Computed values

| compound | case | functional | remark | result |
|---|---|---|---|---|
| NH3 adsorbed on GaN(10-10) carrying a single OH on every top-layer Ga and a single H on every top-layer N | molecularly adsorbed at 1.01 per nm² | ωB97M-V//r²SCAN+rVV10 | not checked against measurements | binding energy to the surface (negative if bound) -0.49 eV |
| AlH(N(CH3)2)2 adsorbed on Al-terminated θ-CuAl2(001) | - | r²SCAN+rVV10//rev-vdW-DF2 | the same calculation in rev-vdW-DF2 missed its lab check | ΔE_ads (negative for stable adsorption) -2.95 eV; energy of formation from Al(s), CH4(g), NH3(g) and H2(g) 1.28 eV |
| adsorbed Mo(CO)6 on Mo(110) with preadsorbed NH at 4.6 per nm² | surface cell area 1.75 nm² | r²SCAN+rVV10//rev-vdW-DF2 | the same calculation in rev-vdW-DF2 missed its lab check on clean surfaces | ΔE_ads (negative for stable adsorption) -4.98 eV; shift in adsorption energy vs. the clean surface (positive if weaker) 0.28 eV |
| SiMe2Cl2 adsorbed on TiN(111), with a full layer of NH in the places of the next N | coverage 1.08 per nm², intact | rev-vdW-DF2 | not checked against measurements; an idealized termination | binding energy to the surface (negative if bound) -0.42 eV |
| AlMe2Cl adsorbed on fluorinated rutile GeO2(110), with 5.6 terminal F and 5.6 bridging F per nm² | molecularly adsorbed at 0.93 per nm² | rev-vdW-DF2//r²SCAN+rVV10 | not checked against measurements; the gap nearly closes, so it's sensitive to the cell and method; depends on the slab's thickness; counts from the monomer, though the vapour can be largely dimers; at best metastable, as a reacted form is lower in r2SCAN+rVV10 | binding energy to the surface (negative if bound) -0.90 eV |
| Hf(OtBu)4 adsorbed on amorphous Al2O3 with 7.2 OH per nm² | molecularly adsorbed at 0.45 per nm² | HSE06-D3//r²SCAN+rVV10 | not checked against measurements; partly dissociated, with a bond stretched by over 18%; one small patch, and a learned potential made the glass; the surface is metastable, as it has a lower form; a bond of the surface opens | binding energy to the surface (negative if bound) -2.08 eV |
| RuO4 adsorbed on bare α-MoO3(010) | coverage 0.77 per nm², intact | HSE06-D3//r²SCAN+rVV10 | not checked against measurements | binding energy to the surface (negative if bound) -0.38 eV |
| SiF3I adspecies on the Si termination of NbSi2(10-12) | - | rev-vdW-DF2 | this method missed its lab check | ΔE_ads (negative for stable adsorption) -0.35 eV; formation energy relative to HF(g), SiH4(g), HI(g) and H2(g) -4.77 eV |
| MoOCl3 adspecies on the Si termination of Mo5Si3(110) | - | r²SCAN+rVV10//rev-vdW-DF2 | the same calculation in rev-vdW-DF2 missed its lab check; a bond is so stretched that an adsorbate may be little more than its pieces | ΔE_ads (negative for stable adsorption) -3.58 eV; energy of formation from Mo(s), HCl(g), H2O(g) and H2(g) -4.05 eV |
| CH3 adsorbed on α-quartz SiO2(0001) with 9.7 × 10¹⁴ geminal silanols per cm² | molecularly adsorbed at 0.70 per nm² | RPBE-D3//r²SCAN+rVV10 | the same calculation in r2SCAN+rVV10 missed its lab check | binding energy to the surface (negative if bound) -0.17 eV |
| cyclo[CH2CH2CH2CH2CH2CH2CHCH] adsorbed on Ir(111) | - | RPBE//rev-vdW-DF2 | the same calculation in rev-vdW-DF2 missed its lab check | ΔE_ads (negative for stable adsorption) -0.27 eV; formation energy referenced to gas-phase CH4 and H2 7.79 eV |
| cyclo[CH(CH2CH3)CH2CH2CH2CH2] adsorbed on Si-terminated NiSi2(111) | - | RPBE//rev-vdW-DF2 | the same calculation in rev-vdW-DF2 missed its lab check | ΔE_ads (negative for stable adsorption) 0.28 eV; formation energy referenced to gas-phase CH4 and H2 5.94 eV |
| RuCp2 adsorbed on bare InP(110) | coverage 0.68 per nm², intact | r²SCAN+rVV10 | this method missed its lab check | binding energy to the surface (negative if bound) -0.78 eV |
| H2O on O/Ru(10-15) at an O precoverage of 13.3 atoms/nm² | surface cell area 1.35 nm² | optB88-vdW//rev-vdW-DF2 | the same calculation in rev-vdW-DF2 missed its lab check on clean surfaces; the layer rearranges into a higher form than its reference, and a lower one may exist; the search may have missed a lower arrangement of the layer | ΔE_ads (negative for stable adsorption) -0.60 eV; shift in adsorption energy vs. the clean surface (positive if weaker) 0.23 eV |
| SiMe2(NMe2)2 adsorbed on fluorinated monoclinic HfO2(-111), with 18.3 F per nm² | molecularly adsorbed at 0.76 per nm² | rev-vdW-DF2//r²SCAN+rVV10 | not checked against measurements; the surface is metastable, as it has a lower form; a bond of the surface opens | binding energy to the surface (negative if bound) -1.84 eV |
| AlH3(N(CH3)3) adsorbed on Al/Sc-terminated Al3Sc(111) precovered with 6.9 Cl per nm² | surface cell area 1.16 nm² | optB88-vdW//rev-vdW-DF2 | the same calculation in rev-vdW-DF2 missed its lab check on clean surfaces; an adsorbed state may be short-lived; it may split as it lands | ΔE_ads (negative for stable adsorption) -1.30 eV; shift in adsorption energy vs. the clean surface (positive if weaker) 0.20 eV |